DFT results

crystal	case	theory	remark	ΔE_B(Ni 2p3/2) relative to the substrate line [eV]
clean NiSi(010) (Pnma setting, b the shortest axis)	surface Ni atom (bonded to 6 Si, and to N of the adsorbate; 1.7 Å below the adsorbate-free surface's top heavy atom) beside adsorbed atomic N, surface coverage 0.89 nm⁻²	PBEsol ΔSCF on r2SCAN+rVV10 geometries	its lab check passed, but had no case like this; the thin slab distorts; the surface is metastable, as it has a lower form	-0.39